r²SCAN+rVV10 predicts that the reaction HfI4 → HfI3* + I* on a-Si3N4 with 4.3 NH2/nm² and 4.3 NH/nm² (1.16 nm² cell) (remark: not checked against measurements; its edge-sharing tetrahedra may be unusually reactive; one patch of a glass that a learned potential made; the slab has a lower form) has a reaction energy (from the separated reactants to the adsorbed products) of -2.17 eV.
r2SCAN meta-GGA predicts that N_O in a-InGaZnO4 (charge -1, as a nitride ion, with N bonded to Ga at 1.83 Å, In at 2.06 Å, In at 2.12 Å, In at 2.17 Å) (remark: a learned potential made the glass) has a highest harmonic wavenumber of the defect's atoms, with the host held of 839 cm-1 and a Bader charge of that N of -1.58 e.
ωB97X-D3(BJ) predicts that the reactant complex of the gas-phase reaction C6H5NH2 + Si(OH)3(Si(OH)3) → SiH(OH)3 + Si(OH)3(NHC6H5) (singlet; second reactant: a molecular model of an oxygen vacancy, which is an Si-Si bond; surface modeled: silica) has a Si-N distance (bond that the reaction forms) of 3.65 Å and a Si-N Mayer bond order (bond that the reaction forms) of 0.00.
transition-state theory on ωB97M-V//r²SCAN+rVV10 predicts that the reaction Si-H* + SiH3(NiPr2) → Si-SiH3* + HNiPr2 (ligand exchange on a hydrogen-ended surface) on Si(100) (2×1) surface with two H per dimer, one on each dimer atom (1.18 nm² cell) (remark: not checked against measurements) has a log10 of the rate constant of crossing the barrier in s⁻¹ (from the adsorbed state, 100 °C) of -4.2, a log10 of the rate constant of crossing the barrier in s⁻¹ (from the adsorbed state, 200 °C) of -0.7, a log10 of the rate constant of crossing the barrier in s⁻¹ (from the adsorbed state, 300 °C) of 1.6 and a log10 of the rate constant of crossing the barrier in s⁻¹ (from the adsorbed state, 400 °C) of 3.1.
optB88-vdW//rev-vdW-DF2 predicts that breakdown of W(C2H5)F3 already adsorbed on tungsten (110) into WF3* and C2H5* (remark: this method puts whole depositions too far uphill) has a reaction energy (each species adsorbed separately) of -0.39 eV.
r2SCAN meta-GGA predicts that Si_i in alpha-TeO2 (remark: this charge state isn't settled) has a distance from the Si atom to its nearest neighbour, O (charge +4) of 1.62 Å, a distance from the Si atom to its nearest neighbour, O (charge +3) of 1.62 Å and a distance from the Si atom to its nearest neighbour, O (charge +1) of 1.62 Å.
r²SCAN-D4//ωB97X-D3(BJ) predicts that the gas-phase dissociative electron attachment e⁻ + AlMe2(PH3) → AlMe(PH3) + CH3⁻ (remark: not checked against measurements) has a thermochemical threshold energy at 0 K of 2.50 eV.
r2SCAN meta-GGA predicts that a Zn atom (bonded to 4 O; 3.55 Å from the defect) at an O vacancy holding one H (charge -1; as H on metal; the missing O was bonded to 1 In and 2 Zn; nearest metals Zn at 1.9 Å, Zn at 2.2 Å, In at 2.4 Å, In at 2.8 Å and Zn at 3.1 Å) in a-In–Ga–Zn–O with cation ratio In:Ga:Zn = 2:1:3 (remark: not checked against measurements; a learned potential made the glass; it may ionize in a larger cell; metals trap two of the electrons, and in HSE06 such forms are almost never as stable as charge +1; without the cell's charged background, about 0.2 eV higher per unit of positive charge; with the core hole its sign may differ) has an initial-state Zn 1s binding-energy shift (relative to its element's mean in the defect-free film) of 0.04 eV and an initial-state Zn 1s binding-energy shift (relative to the same atom without the defect) of -0.08 eV.
PBEsol on r²SCAN+rVV10 geometries gives a (100) superlattice of rutile TiO2 and SnO2 (1 and 3 cation planes in turn, stress-free, space group P2, the ideal rutile cell's axes) (remark: this method missed its lab check) an optical permittivity along a of 4.83, an optical permittivity along b of 4.84 and an optical permittivity along c of 5.34.
RPBE//rev-vdW-DF2 predicts that adsorbed NO on the (0001) surface of ruthenium (1.02 nm² cell) has a mean adsorption energy per adsorbate (negative if bound) (15.7 per nm²) of -1.47 eV.
r²SCAN on r²SCAN+rVV10 geometries predicts that a C atom (bonded to H, 2 C and La; one of 15 alike) of intact adsorbed LaCp3 on α-cristobalite SiO2(101) with 4.9 single silanols per nm² (coverage 0.61 per nm²) (remark: less sure, as electrons probably drifted into a level that the hole pulls down) has a Bader charge of C (with the core hole, counting its charge) of -1.26 e and an adsorbate's gain of Bader electrons with the core hole (which overstates the charge transfer) of 0.07.
harmonic transition-state theory on rev-vdW-DF2 gives the splitting of surface-bound Si2H6 into 2 surface-bound SiH3 fragments on molybdenum(110) with a pre-existing bromine coverage of 3.6 atoms per nm² (1.12 nm² cell) (remark: this method missed its lab check on clean surfaces' barriers; it may split as it lands; only an estimate, as no saddle converged; further bonds break past the saddle) a log10 of the forward rate constant in s⁻¹ (200 °C) of 12.8, a log10 of the forward rate constant in s⁻¹ (300 °C) of 12.6 and a log10 of the forward rate constant in s⁻¹ (400 °C) of 12.5.